Calculations on Pd<sub>9</sub>Ni<sub>2</sub>Au in P4/mmm (at 3 gigapascals) with r2SCAN (remark: doubtful) yield a cell volume per atom of 14.4 Å³ per atom.
With r2SCAN+D3(BJ), we obtain for CH<sub>7</sub>F<sub>5</sub>N<sub>6</sub>O<sub>2</sub>S in P-1 (at 3 gigapascals) a d<sub>max</sub> from O to its first coordination shell of 1.254 angstrom and a volume strain ε<sub>V</sub> of -11.77 %.
With LDA, we obtain for InCdCrBr<sub>6</sub> in P312 an electron effective mass of 0.90 m_e.
Calculations on ScAlSi<sub>2</sub> in P-3m1 with LDA yield a formation energy per atom of -0.40 eV per atom.
With PET-OMAD-S (machine-learned potential), we obtain for KBiN<sub>2</sub> in Fd-3m a compression modulus of 39 GPa.
With PBEsol+SOC, we obtain for TaCoCu<sub>4</sub> in F-43m an electronic density of states near the Fermi level (within about 0.2 eV) of 0.391 states/eV per atom.
With WC, we obtain for Ba<sub>3</sub>Sc<sub>2</sub>Bi<sub>4</sub> in C2/m an orientationally averaged effective hole mass (harmonic average) of 0.539 m_e.
Calculations on Ta2FeIr2CoAl2 in P-4m2 with r2SCAN yield a total magnetic moment per atom of 0.37 μ_B/atom.
With PBEsol, we obtain for Mg<sub>2</sub>ZrVN<sub>4</sub> in P2/m a cell volume per atom of 10.2 Å³ per atom.
Calculations on AgCu in P4/mmm (+2% uniaxial deformation along [100], cell otherwise fixed) with LAK yield an electronic density of states near the Fermi level (within about 0.2 eV) of 0.272 states/eV per atom.
Calculations on Zr<sub>3</sub>Ru in Pm-3n with LDA yield an electronic density of states near the Fermi level (within about 0.2 eV) of 1.438 states/eV per atom.
Calculations on Mg<sub>2</sub>SnTe<sub>4</sub> in I-42m with SevenNet-l3i5+D3(BJ) (machine-learned potential) (remark: doubtful: it relaxed to a cell whose proportions differ from the given one's by over 8%) yield a compression modulus of 17 GPa.